{"compound": "CsO₆PaW", "space_group": "Imma, no. 74", "method": "r2SCAN", "electron effective mass m_e* along the a direction [m_0]": 0.61, "electron effective mass along c [m_0]": 1.1, "electron mass parallel to the b-axis [m_0]": 2.2}
{"compound": "NpNF", "space_group": "Pmmn", "method": "r2SCAN", "volume [Å^3/atom]": 14}
{"compound": "AsCo₂PSr", "space_group": "I4mm, no. 107", "method": "r2SCAN", "Sr 4d projected DOS at the Fermi level (states/eV per Sr atom)": 0.32, "Co 3d projected DOS at the Fermi level (states/eV per Co atom)": 0.66, "As 4s projected DOS at the Fermi level (states/eV per As atom)": 0.024, "As 4p projected DOS at the Fermi level (states/eV per As atom)": 0.32, "P 3p projected DOS at the Fermi level (states/eV per P atom)": 0.31}
{"compound": "Ti3Rh3Ge2Si", "space_group": "P-62m", "method": "r2SCAN", "DOS at the Fermi level [per eV per atom]": 1.00}
{"compound": "C₁₃H₁₇NO₄", "space_group": "P-1, no. 2", "method": "HSE06", "calculated band gap [eV]": 5.3}
{"compound": "Ag₉Pd₂Pt", "space_group": "P4/mmm, no. 123", "method": "r2SCAN", "volume [Å^3/atom]": 17}
{"compound": "double perovskite AlH₆LiNa₂", "method": "r2SCAN", "main component V_zz of the EFG tensor at Na [×10²¹ V/m²]": 0.00, "main component V_zz of the EFG tensor at Li [×10²¹ V/m²]": 0.00, "main component V_zz of the EFG tensor at Al [×10²¹ V/m²]": 0.00, "main component V_zz of the EFG tensor at H [×10²¹ V/m²]": 0.75, "hydrogen electric field gradient (EFG) asymmetry parameter": 0.00, "H quadrupolar coupling constant C_Q (absolute value) [MHz]": 0.052}
{"compound": "AlCaIn", "space_group": "P-6m2, no. 187", "method": "r2SCAN", "closest In–Al contact distance [angstrom]": 2.74, "closest Ca–In contact distance [angstrom]": 3.34}
{"compound": "Ca3Zn2Sb4", "space_group": "C2/m", "method": "r2SCAN+rVV10", "mean Ca Bader volume [Å3]": 14.8, "mean Zn Bader volume [Å3]": 17.8, "mean Sb Bader volume [Å3]": 39.7}
{"compound": "Ga₄Pd₂RuY", "space_group": "R-3m, no. 166", "method": "r2SCAN", "volume [Å^3/atom]": 17}
{"compound": "Cl₆CoCr", "space_group": "C2, no. 5", "method": "HSE06", "calculated minimum direct energy gap [eV]": 3.35}
{"compound": "Hf₂N₃S₃Ti₄", "space_group": "C2/c, no. 15", "method": "r2SCAN", "volume [Å^3/atom]": 13}
{"compound": "Sc3Mg2Pd4", "space_group": "P-3m1", "method": "r2SCAN", "mean Sc Bader volume [Å3]": 11.9, "mean Mg Bader volume [Å3]": 6.2, "mean Pd Bader volume [Å3]": 27.9}
{"compound": "AlBiS₄Sr", "space_group": "P2₁/m, no. 11", "method": "r2SCAN+rVV10", "energy above hull (E_hull) [meV atom⁻¹]": 71, "E_coh [eV/atom]": 4.24, "mass per unit volume [g/cm3]": 4.42, "ΔH_f (incl. SOC) [eV/atom]": -1.258}
{"compound": "Cl₆CuFr", "space_group": "P-1, no. 2", "method": "r2SCAN+rVV10", "conduction-band density-of-states effective mass [m_0]": 13, "effective density of states in the conduction band at 300 K [per cm³]": 1.1e+21, "energy of the next conduction band above the lowest one [eV]": 1.62, "hole effective mass m_h* [m_0]": 4.3, "hole density-of-states effective mass [m_0]": 8.4, "effective DOS N_v (T = 300 K) [per cm³]": 6.1e+20}
{"compound": "V8Rh", "space_group": "I4/mmm", "method": "r2SCAN", "hyperbolic spectral bandwidth Δ(ħω) [eV]": 0.00, "mean imaginary part of the interband dielectric function from 800 to 2500 nm": 47}